Calculations on NaRbSe [F-43m, #216] with SCAN yield a lowest zone-center optical phonon frequency (negative if imaginary) of 92.87 cm⁻¹.
With DFT-PBE, we obtain for LaBa2SbO6 [R-3, #148] (+1% biaxial strain in the (0001) plane) a lowest zone-center optical phonon frequency (negative if imaginary) of 54.18 cm⁻¹.
With MACE-MPA-0+D3(BJ) (machine-learned potential), we obtain for ordered In0.5Al0.5As0.5Sb0.5 [Pmm2, #25] a lowest zone-center optical phonon frequency (negative if imaginary) of 54.04 cm⁻¹.
With MACE-MPA-0 (machine-learned potential), we obtain for SnZrCd2O6 [P4/mmm, #123] a lowest zone-center optical phonon frequency (negative if imaginary) of -180.6 cm⁻¹.
Calculations on a two-dimensional structure of ordered W0.5Mo0.5S2 (+1% biaxial strain in its plane) with rev-vdW-DF2 yield a lowest zone-center optical phonon frequency (negative if imaginary) of 142.2 cm⁻¹.
Calculations on ordered K1.5Na0.5WO3 [P-3, #147] with SevenNet-0 (machine-learned potential) yield a lowest zone-center optical phonon frequency (negative if imaginary) of 28.06 cm⁻¹.
Calculations on ordered Ta0.5Nb0.5C [P-6, #174] with DFT-PBEsol yield a lowest zone-center optical phonon frequency (negative if imaginary) of 99.14 cm⁻¹.
Calculations on AlH3 [R-3c] (-1% uniaxial strain along [0001]) with DFT-PBE yield a lowest zone-center optical phonon frequency (negative if imaginary) of 310.3 cm⁻¹.
Calculations on ZrSiC2 [P63mc] (-2.25% uniaxial strain along [0001]) with r2SCAN+D3(BJ) yield a lowest zone-center optical phonon frequency (negative if imaginary) of 24.23 cm⁻¹.
With optB86b-vdW, we obtain for ReGe2 [I4/mmm] a lowest zone-center optical phonon frequency (negative if imaginary) of 143.1 cm⁻¹.
Calculations on RuB2 [Pmmn] (-2.4% uniaxial strain along [100]) with PET-MAD-S 1.6 (machine-learned potential) yield a lowest zone-center optical phonon frequency (negative if imaginary) of 137.6 cm⁻¹.
Calculations on a two-dimensional structure of SnZrSe4 with MACE-MPA-0 (machine-learned potential) yield a lowest zone-center optical phonon frequency (negative if imaginary) of 37.24 cm⁻¹.
Calculations on Mg2CrMoO8 [I-4m2] with MACE-MPA-0 (machine-learned potential) yield a lowest zone-center optical phonon frequency (negative if imaginary) of -44.74 cm⁻¹.
Calculations on a sheet of AgBiCl4 (on the lattice of NaBiCl4) with PET-OMat-S (machine-learned potential) yield a lowest zone-center optical phonon frequency (negative if imaginary) of 20.40 cm⁻¹.
Calculations on NiCoSi4 [P4/mmm, #123] (-2% uniaxial strain along [001]) with PET-OMat-S (machine-learned potential) yield a lowest zone-center optical phonon frequency (negative if imaginary) of 160.1 cm⁻¹.
Calculations on Pb2SSe [R-3m] (-0.5% uniaxial strain along [1-100]) with PET-MAD-S 1.6 (machine-learned potential) yield a lowest zone-center optical phonon frequency (negative if imaginary) of 45.83 cm⁻¹.
Calculations on CuCo [P6_3/mmc, #194] with SevenNet-0 (machine-learned potential) yield a lowest zone-center optical phonon frequency (negative if imaginary) of 72.23 cm⁻¹.
Calculations on wurtzite CdSe [P63mc] with PW91 yield a lowest zone-center optical phonon frequency (negative if imaginary) of 32.77 cm⁻¹.
Calculations on cubic STO [Pm-3m, #221] (+3% biaxial strain in the (001) plane) with DFT-PBEsol yield a lowest zone-center optical phonon frequency (negative if imaginary) of -228.3 cm⁻¹ and an average electronic part of the relative permittivity of 6.438. Experiment gives unstrained SrTiO3 (Pm-3m) an electronic permittivity of 6.1 (from refractive index squared).
With PET-MAD-S 1.6 (machine-learned potential), we obtain for ordered Cd0.5Zn0.5O [R3m, #160] a lowest zone-center optical phonon frequency (negative if imaginary) of 63.60 cm⁻¹.
Calculations on half-Heusler MnPtSn [F-43m] (at 12 GPa) with DFT-PBE yield a lowest zone-center optical phonon frequency (negative if imaginary) of 187.6 cm⁻¹.
With DFT-PBE, we obtain for rock-salt TiN [Fm-3m] (-3.6% uniaxial strain along [111], other dimensions held) a lowest zone-center optical phonon frequency (negative if imaginary) of 542.6 cm⁻¹.
With DFT-PBE, we obtain for In2Sc2YN5 [Immm, #71] (+1.6% biaxial strain in the (001) plane) a lowest zone-center optical phonon frequency (negative if imaginary) of 88.80 cm⁻¹.
With DFT (r2SCAN), we obtain for AgInTe2 (silver indium telluride) [I-42d, #122] a lowest zone-center optical phonon frequency (negative if imaginary) of 29.43 cm⁻¹.
Calculations on AlGaInN3 [I4mm, #107] with SevenNet-0 (machine-learned potential) yield a lowest zone-center optical phonon frequency (negative if imaginary) of 87.87 cm⁻¹.
With SevenNet-0 (machine-learned potential), we obtain for K2NiF4-type HfSr2O4 a lowest zone-center optical phonon frequency (negative if imaginary) of 46.37 cm⁻¹.
Calculations on GaAlN2 [P3m1] (-3% biaxial strain in the (0001) plane) with DFT-PBEsol yield a lowest zone-center optical phonon frequency (negative if imaginary) of 173.3 cm⁻¹.
With DFT-PBEsol, we obtain for ordered Ge0.5Si0.5O2 [Cmmm, #65] (on the lattice of SnSiO4) a lowest zone-center optical phonon frequency (negative if imaginary) of 166.4 cm⁻¹.
With DFT (LDA), we obtain for ordered SnS0.5Se0.5 [Pmn2_1, #31] a lowest zone-center optical phonon frequency (negative if imaginary) of 38.77 cm⁻¹.
Calculations on CdTe (cadmium telluride) (+3.6% uniaxial strain along [001], other dimensions held) with AM05 yield a lowest zone-center optical phonon frequency (negative if imaginary) of 128.3 cm⁻¹.
Calculations on nitratine (sodium nitrate) [R-3c, #167] (at 3 GPa) with DFT-PBE yield a lowest zone-center optical phonon frequency (negative if imaginary) of 59.84 cm⁻¹, an average electronic part of the relative permittivity of 2.314, a long-wavelength index of refraction (isotropic average) of 1.521 and a linear birefringence (e-ray index minus o-ray index) of -0.238. As measured, NaNO3 (nitratine, R-3c) at ambient pressure has a refractive index of 1.5 (at 589 nm, mean refractive index). As measured, NaNO3 (nitratite, R-3c) at ambient pressure has a size of the birefringence of 0.251 (at 589 nm, uniaxial negative).
Calculations on AlB2-type yttrium diboride (+2.4% biaxial strain in the (0001) plane) with DFT-PBEsol yield a lowest zone-center optical phonon frequency (negative if imaginary) of 347.3 cm⁻¹.